First-principles data

1. an isolated pair of neutral He and Pd atoms, lowest electronic state found, relative to the separate atoms: scalar-relativistic PBE0 (remark: not checked against measurements) potential energy of interaction with the atoms 0.7 Å apart 65.23 eV, potential energy of interaction with the atoms 0.8 Å apart 39.00 eV, potential energy of interaction with the atoms 0.9 Å apart 23.56 eV, potential energy of interaction with the atoms 1 Å apart 14.19 eV, potential energy of interaction with the atoms 1.1 Å apart 8.444 eV, potential energy of interaction with the atoms 1.2 Å apart 4.949 eV
2. TS3 structure on the B–N cleavage pathway of B(OH)$_{2}$-NHSiH$_{3}$ (a molecular model of SiBN) reacting with HF in water, 3 further explicit waters, etchant at 1 mol/L, associative path; at this point: B-N breaks: ωB97M-V/SMD//B3LYP-D4 WBI(B–N_leaving) 0.18, IAO partial charge of the central B 0.99 e, net atomic charge of the leaving N from IAO population analysis -0.97 e
3. unsupported (001) nanosheet comprising 6 cationic layers of orthorhombic Pca21-Hf$_{0.5}$Zr$_{0.5}$O$_{2}$, c is the polar axis, cation planes alternate between Hf and Zr, added ion pairs (H⁺ on the negative surface, OH⁻ on the positive), 2 per 1×2 cell of 53 Å²: HSE06 on r2SCAN+rVV10 geometries (remark: not checked against measurements) surface energy σ (mean of both faces, relative to the crystal and free H2O at 0 K) 1.12 J/m², energy with respect to the bulk monoclinic (P21/c) phase and isolated H$_{2}$O at 0 K 375.0 meV per cation, bulk energy difference ΔE, parent phase minus monoclinic (P21/c) phase 67.1 meV per cation
4. an O vacancy in amorphous In-Ga-Zn oxide (In:Ga:Zn = 3:1:1), 168-atom sample no. 4, Fermi level at the conduction band minimum, against ½O2: r²SCAN (remark: a learned potential made the glass; not checked against measurements) formation energy at the most stable site in charge state +2 1.53 eV, formation energy at the most stable site in charge state 0 2.59 eV
5. OH-terminated amorphous Ta$_{2}$O$_{5}$ (4.7 OH nm⁻²), tricarbonyl(trimethylenemethane)ruthenium adsorbed on a full inhibitor layer of acetic acid (bound by AcOH + OH* → C2H3O2* + H2O; 3.9 per nm²), 1.27 nm² surface unit cell: r2SCAN+rVV10 (remark: not checked against measurements; one patch of a glass that a learned potential made; the slab has a lower form) adsorption energy of the intact molecule, negative when bound -0.88 eV
6. the gas-phase dissociation AuCl(PF3) → AuCl + PF3: r2SCAN-D4//ωB97X-D3(BJ) (remark: not checked against measurements) bond dissociation energy (BDE) at 0 K 2.65 eV
7. CoSi thermal ALD (Co(TMEDA)Cl$_{2}$ → Si$_{2}$H$_{6}$) on Co/Si-terminated CoSi(100), doses: 10 Pa for 2 s then 100 Pa for 10 s, with 5 s purges, tmeda: tetramethylethylenediamine: a mean-field microkinetic model on rev-vdW-DF2 (worse than guessing on published processes) (remark: this model missed its lab check; growth from the precursor alone may be false; the precursor already loosens a ligand as it lands; the model has no sink for the precursor's carbon, so any that stays limits growth; some by-products' volatility is assumed; no growth of CoSi; that may be false, as this functional puts deposition too far uphill) net growth per cycle of cobalt at a deposition temperature of 100 °C 0.014 atoms/nm², net growth per cycle of silicon at a deposition temperature of 100 °C 0.029 atoms/nm²
8. OH⁻-mediated Ge–Si bond scission in the SiGe model cluster GeF$_{3}$-SiH$_{3}$ in water, 3 additional explicit H₂O, etchant at 1 mol L⁻¹, associative reaction path: LC-ωPBE-D3(BJ)/SMD//B3LYP-D4 (remark: this method missed its lab check; the change with temperature is unreliable; ωB97M-V's barriers for Ge and SiGe are far above those from measured etch rates) lg(k/s⁻¹) per bond from Eyring theory at 80 °C and c(etchant) = 1 mol/L -11.0
9. reaction of MoCl$_{5}$ with SiH$_{4}$ to form Mo(SiH$_{3}$)Cl$_{4}$ and HCl in the gas phase: PW6B95-D3(BJ)//ωB97X-D3(BJ) (ωB97X-V for some structures) (remark: not checked against measurements) enthalpy barrier at 298 K with respect to the free reactants on the doublet potential energy surface 74.7 kJ/mol
10. NH$_{3}$ adsorbed on the clean adatom–rest-atom reconstructed Ge(111)-(2×2) surface, molecular adsorbate, areal density 0.60 nm⁻²: r2SCAN+rVV10 (remark: this method missed its lab check; a bond of the surface opens) E$_{ads}$ (negative for stable adsorption) -0.64 eV
11. ZrO$_{2}$:Sr (Pca2₁, 3.12% cation-site substitution, 1.56% of O sites vacant for charge balance), epitaxially strained to the (111) plane of the polar phase at -1% biaxial strain, in its own lowest-energy orientation, single Zr$_{31}$SrO$_{63}$ SQS: HSE06 on r2SCAN+rVV10 geometries (remark: not checked against measurements) ΔE relative to the polar Pca2_1 film 0.0 meV per formula unit
12. CH$_{3}$/t-MoSi$_{2}$(112), Si-terminated surface, 1.24 nm² surface supercell: r2SCAN+rVV10//rev-vdW-DF2 (remark: not checked against measurements; the surface itself rearranges) E$_{ads}$ per adsorbate at 6.5 nm⁻² (average, negative = bound) -2.31 eV, E$_{ads}$ per adsorbate at 8.1 nm⁻² (average, negative = bound) -2.15 eV, E$_{ads}$ per adsorbate at 9.7 nm⁻² (average, negative = bound) -1.95 eV, E$_{ads}$ per adsorbate at 10.5 nm⁻² (average, negative = bound) -1.85 eV, E$_{ads}$ per adsorbate at 12.9 nm⁻² (average, negative = bound) -1.34 eV
13. ZnInGaO$_{4}$ (zinc indium gallium oxide) in R3m, P-for-Ga substitution (P$_{\mathrm{Ga}}$), ordered structure, +2 charge state, defect concentration 1×10²⁰ cm⁻³, electron-phonon scattering neglected: r2SCAN + T-matrix and Boltzmann transport (remark: this method missed its lab check on dopants that give free carriers; the real, disordered material conducts heat much less well) average inverse relaxation time for phonon-defect scattering at 0.5 THz (mass term only) 0.0017 ns⁻¹, average inverse relaxation time for phonon-defect scattering at 1 THz (mass term only) 0.026 ns⁻¹, average inverse relaxation time for phonon-defect scattering at 1.5 THz (mass term only) 0.13 ns⁻¹, average inverse relaxation time for phonon-defect scattering at 2 THz (mass term only) 0.38 ns⁻¹, average inverse relaxation time for phonon-defect scattering at 3 THz (mass term only) 0.69 ns⁻¹, average inverse relaxation time for phonon-defect scattering at 4 THz (mass term only) 2.5 ns⁻¹
14. gaseous SiH3(OH), name: silanol: ωB97M-V//ωB97X-D3(BJ) (remark: not checked against measurements) vertical ionisation energy (VIE) 11.46 eV, ionization energy (adiabatic) 10.83 eV
15. gaseous Te(SiMe3)2, name: bis(trimethylsilyl)tellurium: binary-encounter-Bethe (BEB) theory on Hartree-Fock orbitals with an ωB97M-V threshold (remark: not checked against measurements) Maxwellian electron-impact ionization rate coefficient at T$_{e}$ = 2 eV 1.5e-15 m³/s, Maxwellian electron-impact ionization rate coefficient at T$_{e}$ = 3 eV 9e-15 m³/s, Maxwellian electron-impact ionization rate coefficient at T$_{e}$ = 5 eV 4.9e-14 m³/s, Maxwellian electron-impact ionization rate coefficient at T$_{e}$ = 10 eV 2.3e-13 m³/s
16. *Mo(NH$_{2}$)Br → *Mo(HBr)(NH) on β-Mo$_{2}$N(001) (Mo/N termination): harmonic transition-state theory on rev-vdW-DF2 (remark: this method missed its lab check on barriers; only an estimate, as no saddle converged) log10 k$_{r}$ (s⁻¹) for the reverse reaction at 300 °C 12.0